Computed values

According to LAK, interstitial N in a stack of amorphous HfO2 and amorphous SiO2 between TiN(001) electrodes with 1.7 more O per nm² (2.1 Å from the electrode's outer plane at interface 1 (with the amorphous HfO2), 8.6×10¹³ per cm²) (remark: one site in one model; the defect moves or rebonds away from this site; includes a wider rearrangement of the stack; not checked against measurements) has a formation energy at the electrode's Fermi level (against N2 molecules) of -1.75 eV. According to harmonic transition-state theory on rev-vdW-DF2, SiBr2N(CH3)2* → SiBrN(CH3)2* + Br* on the Si-terminated (10-11) surface of hexagonal MoSi2 (remark: this method missed its lab check on barriers; the surface itself rearranges) has a log10 of the backward rate constant in s⁻¹ (300 °C, per site at unit coverages) of 4.7. At the RPBE + dilute-defect thermodynamics level, antisite–interstitial pair (Mo_Al + Al_i) in MoAl5 [#167] (lowest such form found) (remark: not checked against measurements) shows an effective (Arrhenius) formation energy at 300 °C (stoichiometric crystal) of 5.98 eV, an effective (Arrhenius) formation energy at 300 °C (0.2 at.% excess Al) of 6.63 eV and an effective (Arrhenius) formation energy at 300 °C (0.2 at.% excess Mo) of 4.14 eV. According to PBE0-D3(BJ), the gas-phase reaction SiF3(NHMe) → SiHF3 + HN=CH2 (remark: not checked against measurements) has a reaction enthalpy at 298 K of 194.7 kJ/mol and a reaction entropy at 298 K and 1 bar of 144 J/(mol K). According to CCSD(T)//PBE0-D3(BJ), the gas-phase reaction LaCp2(OH) → LaCp2 + OH (remark: not checked against measurements; a large T1 diagnostic) has a bond dissociation enthalpy at 298 K of 521.2 kJ/mol. According to r²SCAN+rVV10, antipolar orthorhombic ZrO2 (space group Pbca) in which yttrium and scandium substitute for 6.25% and 6.25% of the cations, respectively, and 3.12% of the oxygen sites are left empty to compensate (stress-free, one quasi-random Zr28Y2Sc2O62 cell) has an effective coordination number of O of 3.4 and a mean bond length of O of 2.147 Å. At the hybrid DFT (HSE06) level, a V_{Zr} center in zircon (ZrSiO4) (charge -3, spin 1/2, about Cs symmetry, nucleus: Zr with 8 O at 2.10 to 2.31 Å, 4.22 Å from the atom with the most spin) (remark: this charge is never the stable one; the state is in doubt; the isotropic part is numerically unsure by about 3 MHz; the isotropic part lacks core polarization) shows a principal ⁹¹Zr hyperfine value (smallest in size) of 0.62 MHz, a principal ⁹¹Zr hyperfine value (middle in size) of 0.94 MHz and a principal ⁹¹Zr hyperfine value (largest in size) of 1.18 MHz. According to r²SCAN+rVV10, the reaction Si-O + H2O → Si-OH + H-O of one molecule with one Si-O bond in amorphous phase of Na2Si2O5 (at one 1.58 Å bond picked as typical, with the attacked Si bonded to 4 O, and the leaving O to 1 Si and 3 Na at angles of 92°, 108° and 132° to the bond, at the transition state) (remark: a learned potential made the glass; other bonds change too; the attacked bond doesn't fully break) has a Bader charge of the attacked Si of 3.23 e, a Bader charge of the leaving O of -1.52 e, a Bader charge of the molecule's O of -1.42 e and a Bader charge of the transferred H of 0.61 e.